Simulation summary

At the ωB97X-D3(BJ) level, gaseous Sb2 (name: diantimony) shows a Sb-Sb distance of 2.412 Å.